Calculated properties

When PtS (P42/mmc) (+1.5% biaxial strain in the (100) plane) is calculated with rev-vdW-DF2, the lowest optical phonon at the zone centre (negative if imaginary) is 101.2 cm⁻¹.

We ran GGA-PBEsol on NiSe (P42/mmc, tetragonal) (+1.5% [001] uniaxial strain) and found that its lowest optical phonon at the zone centre (negative if imaginary) is 121.5 cm⁻¹.

When ordered Ta0.5Nb0.5Se4 (P422, tetragonal) is calculated with GGA-PBE, the lowest optical phonon at the zone centre (negative if imaginary) is 88.93 cm⁻¹.

We ran PET-MAD-S 1.6 (machine-learned potential) on K2CuBiF6 (P4/mmm, tetragonal) and found that its lowest optical phonon at the zone centre (negative if imaginary) is -76.27 cm⁻¹.